{"formula": "Ca2Cu3AgAl4", "sg": "P-4m2", "xc": "r²SCAN", "real part ε1 of the complex permittivity for 633 nm light": -14, "imaginary part of the relative permittivity at 633 nm": 12}
{"formula": "tetragonal CaIn2Bi2", "sg": "I4/mmm", "xc": "r²SCAN+rVV10", "real part ε1 of the complex permittivity for 633 nm light": -9.8, "imaginary part of the relative permittivity at 633 nm": 18}